{"formula": "ordered Hf₀.₅Zr₀.₅S₂", "sg": "#7", "xc": "PET-OMat-S (machine-learned potential)", "energy of mixing from ZrS2 and HfS2 in the Pca21 structure [meV/atom]": -0.155}